Compound, Symmetry, Functional, m_h* (harmonic average over directions) [m0]
AsSe₄SF, #1, DFT (LDA), 0.657